Calculations on a free-standing (100) film of 6 cation layers cut from polar orthorhombic (Pca21) HfO2 (polar axis c, at +1.5% biaxial strain, bare) with r²SCAN+rVV10 (remark: not checked against measurements; it may have no barrier to the lower form; only metastable; the k-mesh can miss a band edge) yield a mean IE of the two faces of 7.50 eV, an electron affinity averaged over both surfaces of 3.29 eV and a calculated band gap E_g (counting any surface states) of 4.22 eV.
Calculations on a free-standing (110) film of 10 cation layers cut from polar orthorhombic (Pca21) ZrO2 (polar axis c, bare) with one-shot HSE06 on r²SCAN+rVV10 orbitals and geometries (remark: this method missed its lab check; the k-mesh can miss a band edge) yield an IE from the bulk valence band edge (two-face mean) of 6.85 eV.
With r²SCAN+rVV10, we obtain for a free-standing (011) film of 12 cation layers cut from polar orthorhombic (Pca21) Hf0.5Zr0.5O2 (polar axis c, Hf and Zr in alternate planes, with 1 × (OH⁻ added on the positive face and H⁺ added on the negative face) per 37 Å² cell) (remark: not checked against measurements; sensitive to the arrangement of H; the k-mesh can miss a band edge) an ionization energy at the positive polar face of 7.04 eV, a VBM depth below the vacuum level of the negative polar face of 5.64 eV, an electron affinity (EA) on the face with positive polarisation charge of 3.20 eV, an electron affinity (negative polarization face) of 1.81 eV and a calculated band gap E_g (counting any surface states) of 3.83 eV.